| crystal | system | functional | remark | result |
|---|---|---|---|---|
| aqueous cleavage of the Si-O bond of Si(OH)2(O⁻)-OSiH3 (a cluster model of SiO2 in an alkali) by acid hydrolysis with H3O⁺ | 1 M etchant, 3 more waters treated explicitly, associative channel | ωB97M-V/C-PCM//B3LYP-D4 | this method missed its lab check; in ωB97M-V/SMD it lies below a neighboring minimum, so is no barrier from that side | Gibbs energy of the second transition state relative to the separated reactants (2 H transfers, 25 °C) -20.4 kJ/mol; Gibbs energy of the third transition state relative to the separated reactants (Si-O breaks and H transfer, 25 °C) -25.4 kJ/mol |
| the aqueous cleavage of the Si-N bond of Si(NH2)3-NHSiH3 (a cluster model of silicon nitride) by water (helped by H3PO4) | 3 further explicit waters, etchant at 1 mol/L, associative path | PBE0-D3(BJ)/SMD//B3LYP-D4 | this method missed its lab check; in ωB97M-V/SMD it lies below a neighboring minimum, so is no barrier from that side | Gibbs energy of the second transition state relative to the separated reactants (H transfer, 25 °C) -10.0 kJ/mol; Gibbs energy of the third transition state relative to the separated reactants (3 H transfers, 25 °C) -17.9 kJ/mol; Gibbs energy of the fourth transition state relative to the separated reactants (H transfer, 25 °C) -53.9 kJ/mol |
| aqueous cleavage of the Si-O bond of Si(CH2Cl)(OH)2-OSiH3 (a cluster model of a low-k film or a silane's monolayer) by HF | 1 M etchant, 3 more waters treated explicitly, associative channel | ωB97M-V/C-PCM//B3LYP-D4 | this method missed its lab check; in ωB97M-V/SMD it lies below a neighboring minimum, so is no barrier from that side | Gibbs energy of the second transition state relative to the separated reactants (H transfer, 25 °C) 44.5 kJ/mol; Gibbs energy of the third transition state relative to the separated reactants (Si-O breaks, 25 °C) 39.7 kJ/mol |
| the aqueous cleavage of the Si-O bond of Si(NH2)3-OSiH3 (a cluster model of silicon oxynitride) by H3PO4 | 3 further explicit waters, etchant at 1 mol/L, associative path | LC-ωPBE-D3(BJ)/SMD//B3LYP-D4 | this method missed its lab check; in ωB97M-V/SMD it lies below a neighboring minimum, so is no barrier from that side | Gibbs energy of the second transition state relative to the separated reactants (2 H transfers, 25 °C) 3.3 kJ/mol |